Computed values

Co2FeSi6 [Cmcm, no. 63] | DFT-r2SCAN | density 5.01 g/cm3 | E_hull (compound itself excluded from the hull) 44 meV per atom | cohesive energy per atom 5.00 eV per atom | N(EF) 0.34 per eV per atom
NbFeO4 [P2_1/c, no. 14] | r²SCAN+U | density 5.27 g/cm3 | E_hull (compound itself excluded from the hull) 41 meV per atom
ZrTe2Se [P2_1/m, no. 11] | r²SCAN+D4 | density 6.21 g/cm3 | E_hull (compound itself excluded from the hull) 46 meV per atom | N(EF) 0.12 per eV per atom
BS [R-3, no. 148] | DFT-r2SCAN | density 2.47 g/cm3 | E_hull (compound itself excluded from the hull) 67 meV per atom | cohesive energy per atom 4.96 eV per atom
Ta2RuO6 [P4_2/mnm, no. 136] | DFT-r2SCAN | density 8.96 g/cm3 | E_hull (compound itself excluded from the hull) 80 meV per atom | cohesive energy per atom 6.88 eV per atom
AlCsTe2 [I-42d, no. 122] | r²SCAN+rVV10 | density 4.44 g/cm3 | cohesive energy per atom 3.33 eV per atom
PtBe3Te4 [P4_2/mmc, no. 131] | r²SCAN+rVV10 | density 6.54 g/cm3 | E_hull (compound itself excluded from the hull) 85 meV per atom | cohesive energy per atom 3.87 eV per atom
VO2 [P4_2nm, no. 102] | DFT-r2SCAN | density 4.71 g/cm3 | E_hull (compound itself excluded from the hull) 9 meV per atom | cohesive energy per atom 6.08 eV per atom | N(EF) 0.31 per eV per atom; vs experimental value: VO2 (P21/c): density 4.654 g/cm³, cohesive energy 5.96 eV per atom (heats of formation)
PbSrBa2Te4 [Pmma, no. 51] | r²SCAN+rVV10 | density 5.69 g/cm3 | E_hull (compound itself excluded from the hull) 22 meV per atom | cohesive energy per atom 4.11 eV per atom
spinel Cr2MnS4 [Fd-3m, no. 227] | DFT-r2SCAN | density 3.70 g/cm3 | E_hull (compound itself excluded from the hull) -26 meV per atom | cohesive energy per atom 4.25 eV per atom
Ta5C4S2 [R-3m] | r²SCAN+D4 | density 11.61 g/cm3 | E_hull (compound itself excluded from the hull) 34 meV per atom | N(EF) 0.37 per eV per atom
BiCaTe4 [P-3m1, no. 164] | DFT-r2SCAN | density 6.02 g/cm3 | E_hull (compound itself excluded from the hull) 41 meV per atom | cohesive energy per atom 2.95 eV per atom
RbMgH3 [P63/mmc] | DFT-r2SCAN | density 2.26 g/cm3 | E_hull (compound itself excluded from the hull) 29 meV per atom | cohesive energy per atom 2.20 eV per atom
AlFe4Mn3V2Si2 [P-3m1, no. 164] | DFT-r2SCAN | density 7.23 g/cm3 | E_hull (compound itself excluded from the hull) 68 meV per atom | cohesive energy per atom 4.49 eV per atom | N(EF) 0.20 per eV per atom
Cu2LiO3 [C2/m, no. 12] | DFT-r2SCAN | density 5.41 g/cm3 | E_hull (compound itself excluded from the hull) 27 meV per atom | cohesive energy per atom 4.07 eV per atom | N(EF) 0.09 per eV per atom
YAuO2 [R-3m] | DFT-r2SCAN | density 8.00 g/cm3 | E_hull (compound itself excluded from the hull) 60 meV per atom | cohesive energy per atom 5.75 eV per atom